Calculated properties

When a single copper adatom on W(110) whose surface layer is a quarter Co is calculated with PBEsol (remark: the same calculation in r2SCAN+rVV10 missed its lab check on metal adatoms; the added element's arrangement is assumed), the adsorption energy from the free atom (negative if bound) is -4.069 eV.
We ran harmonic transition-state theory on r2SCAN+rVV10//rev-vdW-DF2 on the reaction acac* + HCOOH* → Hacac* + HCOO* on Mo(110) (Hacac: acetylacetone (enol), acac: acetylacetonate) (remark: the same calculation in rev-vdW-DF2 missed its lab check on barriers) and found that its log10 of the forward rate constant in s⁻¹ (200 °C, per site at unit coverages) is 8.2, its log10 of the forward rate constant in s⁻¹ (300 °C, per site at unit coverages) is 9.0, its log10 of the forward rate constant in s⁻¹ (400 °C, per site at unit coverages) is 9.5 and its log10 of the backward rate constant in s⁻¹ (300 °C, per site at unit coverages) is 9.8.
When the Se–Bi pair (neutral atoms, isolated) (lowest state found, head-on (180° c.m. scattering), c.m. energies) is calculated with scalar-relativistic ωB97M-V (remark: not checked against measurements), the distance of closest approach (at 300 eV) is 0.960 Å, the distance of closest approach (at 1000 eV) is 0.712 Å and the distance of closest approach (at 3000 eV) is 0.518 Å.
We ran PBE0-D3(BJ) on r2SCAN+rVV10 geometries on the reaction Ga-O + H2O → Ga-OH + H-O of one molecule with one Ga-O bond in amorphous Ga2O3 (at one 1.79 Å bond picked for a low product, with the attacked Ga bonded to 4 O, and the leaving O to 2 Ga at an angle of 103° to the bond) (remark: a learned potential made the glass; the attacked bond doesn't fully break) and found that its calculated gap of the cell at Γ (at the transition state) is 4.46 eV and its calculated gap of the cell at Γ (in the product) is 4.43 eV.
When a Hf_i center in baddeleyite-type HfO2 (M_tot = 0 μ_B at q = 0, M_tot = 1 μ_B at q = -1) is calculated with HSE06 (remark: such values missed their lab check), the relaxation energy (charge 0, from the geometry of charge -1) is 0.68 eV, the Huang Rhys factor (charge 0, from the geometry of charge -1) is 41, the effective phonon energy (charge 0, along the 0/-1 configuration coordinate) is 11 meV and the effective phonon energy (charge -1, along the 0/-1 configuration coordinate) is 17 meV.
We ran HSE06-D3(BJ)//r2SCAN+rVV10 on the etch step (*O)2Si(CH3)2 + HF(g) + NH3(g) → (*O)2SiF(CH3) + CH4(g) + NH3(g) (HF replacing CH3, with NH3 as the proton's relay) on amorphous SiO2 with 4.1 × 10¹⁴ Si-CH3 groups/cm² (Si site with initial bond lengths Si-O 1.64, 1.65 Å and Si-C 1.84, 1.85 Å, breaking the 1.84 Å bond, 1.45 nm² cell) (remark: may include the release of crowding strain; one patch of a glass that a learned potential made; one site of one small amorphous model) and found that its calculated gap of the thin slab with its surface states (after the step, with any gaseous product gone) is 7.31 eV, its highest occupied level of the slab (after the step, with any gaseous product gone, relative to vacuum) is -8.29 eV and its lowest unoccupied level of the slab (after the step, with any gaseous product gone, relative to vacuum) is -0.98 eV.
When tetragonal (P4mm) PbTiO3(001) sandwiched between SrO-terminated SrRuO3(001) electrodes under short-circuit conditions (17 cation planes thick, ending in TiO2, cubic perovskite SrRuO3 strained to fit the film, abrupt single-domain model, with Zr in place of all the outermost cations at its top interface, polarized toward the top interface, planes counted from the interface that the polarization points away from) is calculated with r2SCAN+rVV10 (remark: not checked against measurements), the mean cation Bader charge in cation plane 13 is 2.31 e, the mean cation Bader charge in cation plane 14 is 1.44 e, the mean cation Bader charge in cation plane 15 is 2.31 e, the mean cation Bader charge in cation plane 16 is 1.45 e and the mean cation Bader charge in cation plane 17 is 2.59 e.
We ran harmonic transition-state theory on RPBE//rev-vdW-DF2 on the reaction Ir(C2H4)(Cp)* → Ir(Cp)* + C2H4* on Ir(111) (remark: the barrier may be far too high, as the path may not begin at the reactant's lowest pose) and found that its log10 of the forward rate constant in s⁻¹ (200 °C) is 6.2, its log10 of the forward rate constant in s⁻¹ (300 °C) is 7.6, its log10 of the forward rate constant in s⁻¹ (400 °C) is 8.5 and its log10 of the backward rate constant in s⁻¹ (300 °C, per site at unit coverages) is -0.7.